SiO2(101) (α-cristobalite, single SiOH: 4.9 nm⁻²), surface O atom (bonded to H, and to C of the adsorbate; accepting an H bond from O, donating an H bond to O; 1.0 Å above the adsorbate-free surface's top heavy atom) beside reacted C2H2 (turned into C2H3O (with OH from the slab, on Si)), coverage 0.61 per nm² | HSE06 ΔSCF on r²SCAN+rVV10 geometries (remark: its lab check passed, but had no case like this; other products may be lower) | core-level O 1s binding energy (from the vacuum level of the adsorbate-free surface, calibrated to one measured line): 538.98 eV | core-level O 1s binding-energy shift (relative to the substrate's own line): 1.03 eV
hydroxylated α-Al2O3(0001) surface with 15.3 bridging OH groups per nm², surface O atom (bonded to 2 Al, and to Al of the adsorbate; accepting an H bond from O; 0.1 Å above the adsorbate-free surface's top heavy atom) beside the adsorbed product of the step O-H* + AlEt3 → O-AlEt2* + C2H6, coverage 0.73 per nm² | HSE06 ΔSCF on r²SCAN+rVV10 geometries (remark: its lab check passed, but had no case like this; the product may have lower forms) | core-level O 1s binding energy (from the vacuum level of the adsorbate-free surface, calibrated to one measured line): 533.96 eV | core-level O 1s binding-energy shift (relative to the substrate's own line): -0.19 eV
surface-hydroxylated m-HfO2(-111) (2.3 OH_t and 2.3 OH_br per nm²), O atom (in H2HfO2; bonded to H and Hf) of the adsorbed product of the step O-H* + O-Hf(OH)3* → (O)2Hf(OH)2* + H2O (earlier: HfCl4 binds at O-H and loses Cl as HCl, then H2O replaces the grafted group's Cl with OH, releasing HCl (three times)), coverage 0.76 per nm² | r²SCAN ΔSCF on r²SCAN+rVV10 geometries (remark: its lab check passed, but had no case like this; the product may have lower forms) | core-level O 1s binding energy (from the vacuum level of the adsorbate-free surface, calibrated to one measured line): 537.14 eV | core-level O 1s binding-energy shift (relative to the substrate's own line): 1.93 eV | initial-state part of the O 1s shift (relative to the substrate's own line): 0.37 eV | final-state (screening) part of the O 1s shift (relative to the substrate's own line): 1.56 eV
bare Rh(111), O atom (bonded to N) of intact adsorbed NO, coverage 1.01 per nm² | RPBE ΔSCF on r²SCAN+rVV10 geometries | core-level O 1s binding energy (from the Fermi level, calibrated to one measured line): 530.74 eV
hydroxylated wz-ZnO(0001) (5.6 μ-OH nm⁻²), surface O atom (bonded to 3 Zn, and to Zn of the adsorbate; level with the adsorbate-free surface's top heavy atom) beside the adsorbed product of the step O-ZnEt* + O3 → O-Zn(CH2CH2-OOOH)* (earlier: ZnEt2 binds at O-H and loses Et as C2H6), coverage 0.92 per nm² | r²SCAN ΔSCF on r²SCAN+rVV10 geometries (remark: its lab check passed, but had no case like this; the slab has an unscreened polarization field; the slab's own field lowers the top's lines by roughly 0.2 eV against the substrate's; the product may have lower forms) | core-level O 1s binding energy (from the vacuum level of the adsorbate-free surface, calibrated to one measured line): 532.63 eV | core-level O 1s binding-energy shift (relative to the substrate's own line): -0.64 eV | initial-state part of the O 1s shift (relative to the substrate's own line): -0.56 eV
bare (111)-oriented copper surface, O atom (bonded to H and C) of intact adsorbed ethylene glycol, coverage 1.14 per nm² | RPBE ΔSCF on r²SCAN+rVV10 geometries | core-level O 1s binding energy (from the Fermi level, calibrated to one measured line): 532.55 eV
RuAl(110) (clean surface), O atom (bonded to C, and to Al and Ru of the surface) of intact adsorbed acetic acid, coverage 1.00 per nm² | PBEsol ΔSCF on r²SCAN+rVV10 geometries (remark: its lab check passed, but had no case like this) | core-level O 1s binding energy (from the Fermi level, calibrated to one measured line): 531.65 eV
hydroxylated bixbyite In2O3(111), with 3.4 bridging OH per nm², surface O atom (bonded to H and In, and to Hf of the adsorbate; 0.8 Å above the adsorbate-free surface's top heavy atom) beside the adsorbed product of the step O-H* + Hf(NMe2)4 → O-Hf(NMe2)3* + HNMe2, coverage 0.56 per nm² | r²SCAN ΔSCF on r²SCAN+rVV10 geometries (remark: its lab check passed, but had no case like this; the product may have lower forms) | core-level O 1s binding energy (from the vacuum level of the adsorbate-free surface, calibrated to one measured line): 535.70 eV | core-level O 1s binding-energy shift (relative to the substrate's own line): 1.83 eV | initial-state part of the O 1s shift (relative to the substrate's own line): 0.51 eV | final-state (screening) part of the O 1s shift (relative to the substrate's own line): 1.32 eV
bare Ru(0001), O atom (in CO; bonded to C) of reacted CoCp(CO)2 (split into C6H5CoO (on Ru) and CO (on Ru)), coverage 0.99 per nm² | PBEsol ΔSCF on r²SCAN+rVV10 geometries (remark: its lab check passed, but had no case like this; other products may be lower) | core-level O 1s binding energy (from the Fermi level, calibrated to one measured line): 531.86 eV
amorphous InGaZnO4 surface at a coverage of 6.9 OH per nm², surface O atom (bonded to H and Ga, and to Si of the adsorbate; donating an H bond to O; 0.2 Å above the adsorbate-free surface's top heavy atom) beside intact adsorbed trisilylamine, coverage 0.86 per nm² | HSE06 ΔSCF on r²SCAN+rVV10 geometries (remark: its lab check passed, but had no case like this; one small patch, and a learned potential made the glass; the surface is metastable, as it has a lower form; at best metastable, as a reacted form is lower) | core-level O 1s binding energy (from the vacuum level of the adsorbate-free surface, calibrated to one measured line): 536.93 eV | core-level O 1s binding-energy shift (relative to the substrate's own line): 2.39 eV
TiN(100) (clean surface), O atom (bonded to Mo, and to Ti of the surface; one of 2 alike) of intact adsorbed MoO2Cl2, coverage 0.86 per nm² | PBEsol ΔSCF on r²SCAN+rVV10 geometries (remark: its lab check passed, but had no case like this) | core-level O 1s binding energy (from the Fermi level, calibrated to one measured line): 530.02 eV
p(2×1)-O/Mo(110) (0.5 ML, threefold hollow), surface O atom (bonded to 3 Mo, and to Zr of the adsorbate; 0.1 Å above the adsorbate-free surface's top heavy atom; one of 2 alike) beside intact adsorbed ZrCp(NMe2)3, coverage 0.89 per nm² | r²SCAN ΔSCF on r²SCAN+rVV10 geometries (remark: its lab check passed, but had no case like this; at best metastable, as a reacted form is lower) | core-level O 1s binding energy (from the Fermi level, calibrated to one measured line): 530.62 eV
Ir(111), with a quarter layer of O in fcc hollows (2×2), surface O atom (bonded to H and 2 Ir; donating an H bond to Br; 0.4 Å above the adsorbate-free surface's top heavy atom) beside reacted HBr (split into Br (on Ir) and H (on O)), coverage 0.98 per nm² | PBEsol ΔSCF on r²SCAN+rVV10 geometries (remark: other products may be lower) | core-level O 1s binding energy (from the Fermi level, calibrated to one measured line): 530.67 eV
AlN(10-10), with one NH2 on each top Al and one H on each top N, O atom (in C4H10AlO; bonded to C and Al; accepting 2 H bonds from N) of the adsorbed product of the step N-H* + AlMe2(OiPr) → N-AlMe(OiPr)* + CH4, coverage 1.08 per nm² | HSE06 ΔSCF on r²SCAN+rVV10 geometries (remark: its lab check passed, but had no case like this; the product may have lower forms) | core-level O 1s binding energy (from the vacuum level of the adsorbate-free surface, calibrated to one measured line): 535.27 eV
OH-terminated anatase TiO2(001) (4.7 terminal OH nm⁻²), surface O atom (bonded to Ti, and to Hf of the adsorbate; accepting an H bond from O; 0.2 Å above the adsorbate-free surface's top heavy atom) beside reacted HfCp(NMe2)3 (turned into C11H24HfN3 (with H from the slab, on O)), coverage 0.78 per nm² | r²SCAN ΔSCF on r²SCAN+rVV10 geometries (remark: its lab check passed, but had no case like this; the real surface's full reconstruction is left out; other products may be lower) | core-level O 1s binding energy (from the vacuum level of the adsorbate-free surface, calibrated to one measured line): 535.19 eV | core-level O 1s binding-energy shift (relative to the substrate's own line): -0.46 eV | initial-state part of the O 1s shift (relative to the substrate's own line): -0.65 eV | final-state (screening) part of the O 1s shift (relative to the substrate's own line): 0.19 eV
bare Si(100) in the p(2×2) buckled-dimer reconstruction, O atom (in OS; bonded to S, and to Si of the surface) of reacted SOCl2 (split into OS (on Si) and 2 × Cl (on Si)), coverage 0.85 per nm² | r²SCAN ΔSCF on r²SCAN+rVV10 geometries (remark: its lab check passed, but had no case like this; other products may be lower) | core-level O 1s binding energy (from the vacuum level of the adsorbate-free surface, calibrated to one measured line): 536.35 eV